First-principles data

HSE predicts that a tetragonal Y$_4$ScSb$_5$(1 0 0) slab (space group I4/m, No. 87) (film thickness 9.6 Å) has a calculated band gap of 0.2 eV.

HSE predicts that a cubic ZrIr$_2$Zn(1 1 0) slab (space group Fm-3m, No. 225) (film thickness 6.6 Å) has a calculated band gap of 0.0 eV.

HSE predicts that a rhombohedral Ca$_4$Zn$_3$Sn(10-10) slab (space group R-3m, No. 166) (film thickness 6.0 Å) has a calculated band gap of 0.0 eV.

HSE03 predicts that an orthorhombic ScZr$_2$Fe(1 1 0) slab (space group Pnma, No. 62) (film thickness 7.7 Å) has a calculated band gap of 0.0 eV.

HSE predicts that orthorhombic HgZn$_4$STe$_4$ (space group F222, No. 22) has a calculated band gap of 1.4 eV.

HSE gives a monoclinic Au$_2$Ag$_{12}$In$_5$(0 1 0) slab (space group C2/m, No. 12) (film thickness 7.7 Å) a calculated band gap of 0.0 eV.

HSE gives monoclinic Pb$_4$STe$_3$ (space group C2/m, No. 12) a calculated band gap of 1.0 eV.

HSEsol predicts that a slab model of the (100) surface of SrScIn (roughly 7 angstroms thick, using the ordered phase's crystallographic axes, outermost indium atoms replaced by tin) has a calculated band gap of 0.0 eV.

HISS gives a monoclinic Hf$_3$Se$_4$(1 1 0) slab (space group C2/m, No. 12) (film thickness 13.7 Å) a calculated band gap of 0.0 eV.

HSE gives a tetragonal HfCu$_2$Si$_2$(1 0 0) slab (space group I4/mmm, No. 139) (film thickness 5.5 Å) a calculated band gap of 0.0 eV.

HSE gives an orthorhombic NbPtSi(0 1 0) slab (space group Pnma, No. 62) (film thickness 3.8 Å) a calculated band gap of 0.0 eV.

MS-B86bl gives a tetragonal Pb$_4$SnSSe$_4$(1 0 0) slab (space group I4/m, No. 87) (film thickness 9.5 Å) a calculated band gap of 1.0 eV.

AM05 predicts that NaLaTiO4 (space group P4/nmm) has a calculated band gap of 2.5 eV.

HISS gives a 2D sheet of monoclinic In$_2$Ga$_6$Se$_7$S (space group Cm, No. 8) (1 layer thick) a calculated band gap of 3.0 eV.

HSE12s predicts that an orthorhombic La$_3$Pt$_3$Ni(1 0 0) slab (space group Imm2, No. 44) (film thickness 10.1 Å) has a calculated band gap of 0.0 eV.

HSE12s gives an orthorhombic Ba$_5$P$_4$(0 0 1) slab (space group Cmce, No. 64) (film thickness 16.7 Å) a calculated band gap of 1.1 eV.

HSE predicts that the (100) surface of Na5HCl4 (space group I4/mmm) (3.9 Å film) has a calculated band gap of 4.6 eV.

BLYP predicts that monoclinic Au$_3$Cu$_8$ (space group C2/m, No. 12) has a calculated band gap of 0.0 eV.

SCAN predicts that cubic Y$_3$ScRh$_4$Te$_4$ (space group P-43m, No. 215) has a calculated band gap of 0.3 eV.

HSE predicts that the (110) surface of half-Heusler TiRhSb (space group F-43m) (6.4 Å film) has a calculated band gap of 0.5 eV.

GGA-PBEsol gives a hexagonal Mg$_4$Pd$_2$GaAl(11-20) slab (space group P-6m2, No. 187) (film thickness 6.6 Å) a calculated band gap of 0.0 eV.

HISS predicts that the (10-11) surface of Ta5Nb2Ni6 (space group R-3m) (4.2 Å film) has a calculated band gap of 0.0 eV.

HSE gives the (110) surface of MgTaRuIr (space group F-43m) (15.4 Å film) a calculated band gap of 0.0 eV.

HSE predicts that SrAu6Si (space group R-3m) has a calculated band gap of 0.0 eV.